Simulation summary

Formula  Symmetry  Functional  Remark  Formation energy [eV/atom]
SnMg2GeO6  R3  RPBE  doubtful: it includes the strain energy of another functional's geometry  -1.87
TaWCN  P3m1  PBEsol  -  -0.52
beryllium cobalt germanide BeCo2Ge  Fm-3m  PBE  doubtful: it includes the strain energy of another functional's geometry  -0.23
magnesium lead zirconium oxide Mg2PbZrO6  Fm-3m  MACE-MPA-0 (machine-learned potential)  -  -1.78